First-principles data

At the VASP (PBEsol, Makov-Payne) level, threefold vacancy beside Nb and Mg in HfO2 at Δμ(O) = −4 eV shows a trap depth of the first electron of 1.43 eV, a relaxation energy for the first trapped electron of 0.866 eV, an optical trap depth E$_{opt}$ for the first electron of 2.30 eV, an effective Hubbard U of the defect of 0.453 eV and an E$_{bind}$ of 1.64 eV.